Simulation summary

| crystal | system | functional | E_m(V_Be) along the lowest-barrier path (HSE06) [eV] |
|---|---|---|---|
| wurtzite-derived BeSiN2 | ion: Be, by: vacancy, directions: 1 | a search for hops corrected in HSE06 (with a learned potential, which alone relaxed some or all structures) | 2.01 |